First-principles data

With BEEF-vdW, we obtain for LiO8 (No. 2) a N(E) within ~0.2 eV of EF of 0.289 states/eV per atom. With HSE06, we obtain for LaSc2Cu (No. 99) a N(E) within ~0.2 eV of EF of 1.252 states/eV per atom and an average electron speed at the Fermi level of 1.891 10⁵ m/s. With optB88-vdW, we obtain for CaZn4Si3 (No. 123) a N(E) within ~0.2 eV of EF of 0.215 states/eV per atom. With r²SCAN+SOC, we obtain for BaCdCu2Zn (No. 119) (in the unit cell of BaCdAu2Zn) a N(E) within ~0.2 eV of EF of 0.453 states/eV per atom. Calculations on ordered Hf0.5Ti0.5Ge (No. 10) with r²SCAN+SOC yield a N(E) within ~0.2 eV of EF of 0.394 states/eV per atom and an average electron speed at the Fermi level of 3.984 10⁵ m/s. With LDA, we obtain for ordered Sn0.5Ge0.5 (No. 12) a N(E) within ~0.2 eV of EF of 0.017 states/eV per atom. Calculations on Ta4Cr (No. 87) with r2SCAN yield a N(E) within ~0.2 eV of EF of 1.024 states/eV per atom. Calculations on ordered Hf0.5Ti0.5N (No. 141) (in the unit cell of HfZrN2) with SOGGA yield a N(E) within ~0.2 eV of EF of 0.418 states/eV per atom. Calculations on Y2PSb (P4/mmm) with LDA (VWN) yield a N(E) within ~0.2 eV of EF of 0.113 states/eV per atom. Calculations on HfTi2N2 (No. 71) (under an applied pressure of 10 GPa) with LDA yield a N(E) within ~0.2 eV of EF of 0.376 states/eV per atom. Calculations on ordered Ga1.5Al0.5AsN (No. 156) with r2SCAN yield a N(E) within ~0.2 eV of EF of 0.068 states/eV per atom. With HSE06, we obtain for VPtGe (No. 11) (biaxially strained by +4.5% in the (100) plane, cell otherwise fixed) a N(E) within ~0.2 eV of EF of 0.391 states/eV per atom, a strain energy of 74.48 meV atom⁻¹ and an avg. in-plane stress (+ = tension) of 16.34 GPa. Calculations on HfSeTe (No. 156) (+2.4% [11-20] uniaxial strain) with optB88-vdW yield a N(E) within ~0.2 eV of EF of 0.187 states/eV per atom. With SCAN, we obtain for MoTiSiGe3 (No. 5) a N(E) within ~0.2 eV of EF of 0.416 states/eV per atom. Calculations on LaPd2SbAs (No. 63) with PBEsol yield a N(E) within ~0.2 eV of EF of 0.328 states/eV per atom. With LDA, we obtain for Ba2HgCu (No. 160) a N(E) within ~0.2 eV of EF of 0.863 states/eV per atom and an average electron speed at the Fermi level of 3.718 10⁵ m/s. With PBEsol, we obtain for W2Mo2Al3Pt (No. 35) (in the unit cell of W2Mo2Ir3Pt) a N(E) within ~0.2 eV of EF of 0.591 states/eV per atom. Calculations on TiNbSi2 (No. 71) (in the unit cell of TiVSi2) with AM05 yield a N(E) within ~0.2 eV of EF of 0.501 states/eV per atom and an average electron speed at the Fermi level of 5.406 10⁵ m/s. Calculations on Ru4Al3Ge (Pmmm) with LAK yield a N(E) within ~0.2 eV of EF of 0.666 states/eV per atom. Calculations on Pt3Zn (No. 187) with PBEsol+SOC yield a N(E) within ~0.2 eV of EF of 0.805 states/eV per atom. With rev-vdW-DF2, we obtain for TiW3 (No. 71) a N(E) within ~0.2 eV of EF of 0.745 states/eV per atom and an average electron speed at the Fermi level of 4.513 10⁵ m/s. With HSE06, we obtain for BaAu2InSn (I-4m2) a N(E) within ~0.2 eV of EF of 0.417 states/eV per atom. Calculations on Cd2Ag3 (Immm) (-4.5% uniaxial strain along [001]) with LDA (VWN) yield a N(E) within ~0.2 eV of EF of 0.283 states/eV per atom. Calculations on ordered MgNi2As0.5P1.5 (No. 38) (applied [100]–[001] shear of +5.4%) with r²SCAN+rVV10+SOC yield a N(E) within ~0.2 eV of EF of 0.417 states/eV per atom, a strain energy of 4.040 meV atom⁻¹ and a shear stress of 1.803 GPa.